Simulation summary

compound & system & functional & remark & result \\
\hline
S substituting for one Zr atom at a depth of 4.3 Å in Si-terminated ZrSi2(021) & cell axes ordered c < a < b, S displaced from the lattice site after relaxation & BEEF-vdW on rescaled rev-vdW-DF2 geometries & the same calculation in rev-vdW-DF2 missed its lab check on pure metals & reaction energy for substituting S for Zr, consuming H2S(g) and releasing H2(g) and Zr(s) 4.53 eV; energy of segregation from the corresponding site 4.6 Å deep to this site (negative if favorable) 0.34 eV \\
Ag in place of one Mo atom 2.5 Å below the Mo(111) surface & - & rev-vdW-DF2 & this method missed its lab check on pure metals & energy to replace one molybdenum atom with silver using the elemental solids as reservoirs 2.22 eV; energy of segregation from the corresponding site 5.2 Å deep to this site (negative if favorable) 0.06 eV \\
Zr substituting for one Ta atom at a depth of 0.8 Å in Si-terminated TaSi2(10-12) & - & r²SCAN+rVV10 on rescaled rev-vdW-DF2 geometries & the same calculation in rev-vdW-DF2 missed its lab check on pure metals & energy to replace one tantalum atom with zirconium using the elemental solids as reservoirs -0.44 eV; energy of segregation from the corresponding site 4.2 Å deep to this site (negative if favorable) -0.45 eV \\
Si-terminated C49-TiSi2(021) with one Ti atom 4.2 Å below the surface replaced by Sb & a < c < b axis convention & r²SCAN+rVV10 on rescaled rev-vdW-DF2 geometries & the same calculation in rev-vdW-DF2 missed its lab check on pure metals; the real surface would probably be partly covered by its own adatoms & substitution energy E_sub with SbH3 gas minus 3/2 H2 as the Sb reservoir and solid Ti as the Ti reservoir 4.99 eV \\
substitutional Sn on the Si site 4.5 Å below the Mo/Si-terminated (110) surface of tetragonal MoSi2 & - & BEEF-vdW on rescaled rev-vdW-DF2 geometries & the same calculation in rev-vdW-DF2 missed its lab check on pure metals & impurity formation energy E_form for Sn in place of Si, relative to the elemental solids α-Sn and Si 2.20 eV \\
MnP-type RhSi(011) slab with one Sc-for-Si substitution 1.4 Å from its Si-terminated surface & shortest axis b, longest axis c & r²SCAN+rVV10 on rescaled rev-vdW-DF2 geometries & the same calculation in rev-vdW-DF2 missed its lab check on pure metals & energy to replace one silicon atom with scandium using the elemental solids as reservoirs 1.04 eV; energy of segregation from the corresponding site 4.2 Å deep to this site (negative if favorable) -0.04 eV \\
Ta in place of one N atom 2.4 Å below the N-terminated ε-TaN(10-11) surface & Ta relaxes off the site & RPBE on rescaled rev-vdW-DF2 geometries & the same calculation in rev-vdW-DF2 missed its lab check on pure metals; metastable, as a structure with a displaced host atom lies over 1 eV lower & E_sub(Ta_N), references solid Ta and gaseous NH3 − 3/2 H2 7.18 eV \\
Cu(111) slab with a single Rh-for-Cu substitution at 2.1 Å depth & - & BEEF-vdW on rescaled rev-vdW-DF2 geometries & the same calculation in rev-vdW-DF2 missed its lab check on pure metals & energy to replace one copper atom with rhodium using the elemental solids as reservoirs 0.01 eV; energy of segregation from the corresponding site 4.1 Å deep to this site (negative if favorable) 0.15 eV \\
B atom occupying an Ti site in amorphous TiSi & site average & PBEsol on r²SCAN geometries & not checked against measurements; a learned potential made the glass & substitutional defect formation energy (bulk B and bulk Ti reservoirs) 2.52 eV \\
B on Ti's site in amorphous Ru50Ti50 & mean over sites & PBEsol on r²SCAN geometries & not checked against measurements; a learned potential made the glass; only 1 site gave a value & substitutional defect formation energy (bulk B and bulk Ti reservoirs) 1.24 eV \\
Zn_Ti in TiSi(210) (Si/Ti-terminated, site depth 5.1 Å) & cell axes ordered b < c < a & RPBE on rescaled rev-vdW-DF2 geometries & the same calculation in rev-vdW-DF2 missed its lab check on pure metals & energy to replace one titanium atom with zinc using the elemental solids as reservoirs 3.05 eV \\
Ru(10-11) slab with a single Ir-for-Ru substitution at 2.3 Å depth & - & RPBE on rescaled rev-vdW-DF2 geometries & the same calculation in rev-vdW-DF2 missed its lab check on pure metals & energy to replace one ruthenium atom with iridium using the elemental solids as reservoirs -0.10 eV; energy of segregation from the corresponding site 4.4 Å deep to this site (negative if favorable) 0.13 eV \\
Ga on one Ti site 4.2 Å below the TiN(100) surface & - & RPBE on rescaled rev-vdW-DF2 geometries & the same calculation in rev-vdW-DF2 missed its lab check on pure metals & substitution energy E_sub with GaH3 gas minus 3/2 H2 as the Ga reservoir and solid Ti as the Ti reservoir 3.11 eV \\
Nb_Co in CoSi2(110) (Co/Si-terminated, site depth 3.8 Å) & - & RPBE on rescaled rev-vdW-DF2 geometries & the same calculation in rev-vdW-DF2 missed its lab check on pure metals; metastable, as the impurity lies lower away from the site & E_sub (Nb from Nb(s), Co to FM Co(s)) 2.07 eV \\
Ga_Si in Ti5Si3(0001) (Si/Ti-terminated, site depth 2.6 Å) & - & rev-vdW-DF2 & this method missed its lab check on pure metals & substitution energy E_sub with GaH3 gas minus 3/2 H2 as the Ga reservoir and solid Si as the Si reservoir -0.68 eV; energy of segregation from the corresponding site 5.1 Å deep to this site (negative if favorable) -0.03 eV \\
Al/Ru-terminated RuAl(110) with one Ru atom in the outermost plane replaced by Hf & - & r²SCAN+rVV10 on rescaled rev-vdW-DF2 geometries & the same calculation in rev-vdW-DF2 missed its lab check on pure metals; the slab may have a lower magnetic state & energy to replace one ruthenium atom with hafnium using the elemental solids as reservoirs -0.68 eV; energy of segregation from the corresponding site 4.2 Å deep to this site (negative if favorable) -0.85 eV \\
Mo in place of one Al atom 5.7 Å below the Al-terminated NiAl(100) surface & - & r²SCAN+rVV10 on rescaled rev-vdW-DF2 geometries & the same calculation in rev-vdW-DF2 missed its lab check on pure metals; the clean slab may be magnetic & energy to replace one aluminum atom with molybdenum using the elemental solids as reservoirs 2.59 eV \\
Y atom occupying an Mo site in amorphous MoN & site average & r²SCAN & not checked against measurements; a learned potential made the glass; the glass settled further at some sites & substitutional defect formation energy (bulk Y and bulk Mo reservoirs) -1.17 eV \\
one hydrogen atom incorporated on the tungsten sublattice of tetragonal WSi2 at 1.2 Å below the silicon-terminated (112) face & H at the side of the vacancy, vacancy formation included & RPBE on rescaled rev-vdW-DF2 geometries & the same calculation in rev-vdW-DF2 missed its lab check on pure metals; metastable, as the impurity lies lower away from the site & defect formation energy of substitutional H at W site, referenced to gaseous ½ H2 and elemental solid W 2.76 eV; energy of segregation from the corresponding site 5.1 Å deep to this site (negative if favorable) -0.61 eV \\
one Sc atom in Rh(110) (substitutional site, top surface layer) & - & rev-vdW-DF2 & this method missed its lab check on pure metals & energy to replace one rhodium atom with scandium using the elemental solids as reservoirs -3.04 eV \\
Zn_Ni in FM Ni(100) (site depth 5.2 Å) & - & rev-vdW-DF2 & this method missed its lab check on pure metals & E_sub (Zn from Zn(s), Ni to FM Ni(s)) -0.45 eV \\
Pd_Al in RhAl(110) (Al/Rh-terminated, site depth 2.2 Å) & - & BEEF-vdW on rescaled rev-vdW-DF2 geometries & the same calculation in rev-vdW-DF2 missed its lab check on pure metals & energy to replace one aluminum atom with palladium using the elemental solids as reservoirs 2.55 eV; energy of segregation from the corresponding site 4.3 Å deep to this site (negative if favorable) 0.12 eV \\
Na atom occupying an Ta site in amorphous Ni50Ta50 & site average & r²SCAN & not checked against measurements; a learned potential made the glass; only 2 sites gave a value & substitutional defect formation energy (bulk Na and bulk Ta reservoirs) 2.62 eV \\
Rh substituting for one Ir atom at a depth of 3.5 Å in Si-terminated IrSi(011) & shortest axis b, longest axis c & BEEF-vdW on rescaled rev-vdW-DF2 geometries & the same calculation in rev-vdW-DF2 missed its lab check on pure metals & energy to replace one iridium atom with rhodium using the elemental solids as reservoirs -0.32 eV \\